First-principles data

DFT (r2SCAN) run on Pt₂IrFe₅ (I4/mmm, tetragonal) finished: Fermi-level DOS including spin-orbit effects = 0.75 per eV per atom, spin-orbit-corrected cohesive energy E_coh = 5.16 eV atom⁻¹
r2SCAN+rVV10 run on Cs2Te2 (P-62m) finished: theoretical band gap = 0.82 eV
DFT (r2SCAN) run on SnMgEr (I4/mmm, tetragonal) finished: unscreened Drude plasma energy = 3.22 eV, minimum unscreened plasma energy over polarizations = 2.21 eV, lowest bulk plasmon energy = 13.79 eV, solar absorptance αs (opaque) = 50 %, T_lum (film thickness 10 nm) = 27 %, width of the photon-energy range with hyperbolic dispersion = 0.00 eV
DFT (r2SCAN) run on IrAlYO₆ (P3̄1c, trigonal) finished: band gap pressure coefficient = -3.9 meV/GPa, theoretical band-gap deformation potential dE_g/d ln V = 0.64 eV, theoretical volume deformation potential of the minimum direct band gap = 0.89 eV, d ln M/d ln V = 0.09, hydrostatic bulk modulus = 165 GPa